Computed values

Formula & Space group & Functional & D(E$_{F}$) with spin-orbit interaction [per eV per atom] \\
\hline
Hf$_{2}$Cu$_{3}$Au & P4mm & r2SCAN & 0.33 \\
K$_{2}$ThPuTe$_{4}$ & P2/m & r2SCAN+rVV10 & 0.66 \\
La$_{9}$CSb$_{5}$O$_{4}$ & P4/n & r2SCAN+rVV10 & 0.11 \\
RhPt$_{3}$Ga & Cmcm & r2SCAN & 0.77 \\